First-principles data

Compound, Space group, System, Functional, Result
Pb4TiO6, Cc, -, G₀W₀@r2SCAN (with r2SCAN's spin-orbit coupling added), "calculated smallest direct gap from G0W0 with spin-orbit coupling 3.37 eV; calculated ΔEg (direct minus fundamental, SOC-corrected G0W0) 0.05 eV"
Sc2Ni2Si3, Cmcm, "(010) surface, spin-unpolarized", r2SCAN, specific surface energy 1.60 J m-2
CaO3, Aea2, -, r2SCAN, magnetic moment 0.00 μB per atom
Sm2O2Se, P-3m1, -, "a photovoltaic cell's simulation (drift-diffusion, with HSE06's gap and AMSET on r2SCAN's bands)", ηPV (405 nm laser illumination) 0.00 %
Mn8Co, I4/mmm, -, r2SCAN, formation energy from the elements -0.04 eV per atom
Co3Ni2, R-3m, -, r2SCAN, cell volume per atom 10.7 Å^3/atom
MnAl2, I4/mmm, -, r2SCAN, cell volume per atom 14.1 Å^3/atom
ZnIn2SnP4, I-42m, (211) surface, r2SCAN, specific surface energy 0.83 J m-2
Sr2OI2, Ibam, -, r2SCAN, incompressibility 27 GPa
SrN2, I4/mmm, (110) surface, r2SCAN, specific surface energy 0.45 J m-2
GeI3, R-3, (10-14) surface, r2SCAN+rVV10, specific surface energy 0.12 J m-2
K3NS2O6·H2O, P-1, -, r2SCAN, G-modulus 13 GPa; E-modulus 34 GPa
CdCrO(PO4), C2/c, -, r2SCAN+U, cell volume per atom 11.2 Å^3/atom
ordered Zr0.8Ti0.2N, I4/m, (310) surface, r2SCAN, work function 2.21 eV
Ca2InSbN4, Pmn21, -, HSE06, calculated minimum direct energy gap 1.98 eV
AuInSe2, Fdd2, -, HSE06, magnetic moment 0.00 μB per atom
Ba2Sb2O7, Imma, -, r2SCAN, calculated minimum direct energy gap 2.20 eV
Al2CTe, I-42d, (102) surface, r2SCAN, specific surface energy 1.09 J m-2
Ta2Te, P4/nmm, -, r2SCAN with the coupling to phonons, γ (r2SCAN) 15.86 mJ/(mol K²)
AcBi3S6, P21/m, -, r2SCAN+rVV10, incompressibility 46 GPa
TiTa2O6, P42/mnm, (110) surface, r2SCAN, valence band maximum below the vacuum level 4.08 eV
PbLa2O2, I4/mmm, -, r2SCAN, magnetic moment 0.00 μB per atom
BiMg2InO6, R3, -, HSE06, calculated minimum direct energy gap 2.66 eV; calculated Eg (with SOC) 2.62 eV
Na3AsS4, I-43m, (110) surface, r2SCAN+rVV10, specific surface energy 0.43 J m-2
Zn4BeS5, I-4, -, the RPA on the bulk modulus (on r2SCAN's orbitals), B0 (RPA) 82.5 GPa
inverse Heusler Mn2CoSi, F-43m, -, r2SCAN, largest atomic magnetic moment 3.08 μ_B; saturation magnetization 0.78 T; abs((N_↑ − N_↓)/(N_↑ + N_↓)) at EF 100 %
rhombohedral Al4C3, -, -, HSE06, calculated minimum direct energy gap 2.89 eV
MnPd5, P-62m, -, r2SCAN, formation energy from the elements -0.23 eV per atom
Cr23C6-type Co20Al3B6, -, -, r2SCAN+DMFT at 600 K with a fixed double counting, magnetic-ion PDOS normalized to the total DOS at the poorer DMFT gap edge (0 when the gap is absent or determined by a wide band) 0.00 %; average long-lived magnetic moment of the Co atoms from DMFT 0.35 μ_B
Zr2N2Se, P63/mmc, -, r2SCAN, density ρ 6.27 g cm⁻³; ΔE vs. competing phases -155 meV atom⁻¹; cohesion energy 6.59 eV per atom
AlB2-type BaGa2, P6/mmm, (10-11) surface, r2SCAN+rVV10, specific surface energy 0.79 J m-2
In2Ga4O9, P-3c1, -, r2SCAN, density ρ 6.80 g cm⁻³; ΔE vs. competing phases 51 meV atom⁻¹; cohesion energy 4.74 eV per atom